Calculated properties

VFe₅S₈ (space group Pm) by r²SCAN (remark: doubtful: the cell and its end members may not have kept one structure) → ΔH_mix relative to V₃S₄ (P63/m) and Fe₃S₄ (P63/m) 91.87 meV atom⁻¹